At the LDA on PBEsol geometries level, randomly placed Al vacancies in Ni3Al [Pm-3m] (2.9 per 100 lattice sites, or 12% of the Al sites, begun with parallel moments) (remark: any ferromagnetism of this host is weak, and may not be real) shows a mean absolute local magnetic moment of 0.18 μB and a maximum magnitude of the on-site magnetic moment of 0.53 μB.